Calculated properties

With RPBE ΔSCF on r2SCAN+rVV10 geometries, we obtain for a C atom (bonded to 3 H and N; one of 6 alike) of intact adsorbed SiH(NMe2)3 on bare Ru(0001) (coverage 0.99 per nm²) (remark: not checked against measurements; at best metastable, as a reacted form is lower) a core-level C 1s binding-energy shift (relative to C bonded to 3 H and N in gaseous SiH(NMe2)3, after adding the adsorbate-free surface's work function) of -0.38 eV.